First-principles data

According to r2SCAN+rVV10, TaB2(10-12) on top of Ba2ZrS4(001) has a shortest distance across of 2.44 Å and an interface dipole of 1.34 eV.

According to r2SCAN+rVV10, P-62m TaN(10-10) on C2/c LuNbO4(110) has a shortest distance across of 1.92 Å and an interface dipole of 0.91 eV.

According to r2SCAN+rVV10, Ta2Ni(110) on top of TeO2(101) has a shortest distance across of 1.98 Å and an interface dipole of 0.19 eV.

At the r2SCAN+rVV10 level, In2O3(100) on top of trigonal GeO2(10-11) shows a shortest distance across of 1.70 Å.

At the r2SCAN+rVV10 level, cubic GeTe(100) on top of CoCr2O4(100) shows a shortest distance across of 1.84 Å and an interface dipole of -0.82 eV.

According to r2SCAN+rVV10, rhombohedral LaAlO3(01-12) on top of CaSb2O6(10-12) has a shortest distance across of 1.88 Å.

According to r2SCAN+rVV10, Hf2Ge(112) on top of Sr3SiO5(110) has a shortest distance across of 2.08 Å and an interface dipole of 2.66 eV.

According to r2SCAN+rVV10, Ru(10-11) on top of c-BN(110) has a shortest distance across of 2.03 Å and an interface dipole of -0.23 eV.

At the r2SCAN+rVV10 level, Hf5Te4(110) on top of LiNbO2(0001) shows a shortest distance across of 2.77 Å and an interface dipole of 1.99 eV.

At the r2SCAN+rVV10 level, SiB3(110) on top of 6H SiC(10-10) shows a shortest distance across of 1.57 Å.

According to r2SCAN+rVV10, Pnma PtSi(011) on P3121 BaZnO2(10-10) has a shortest distance across of 1.65 Å and an interface dipole of 2.99 eV.

According to r2SCAN+rVV10, NiSi(011) on top of Na2S(111) has a shortest distance across of 2.20 Å and an interface dipole of 2.67 eV.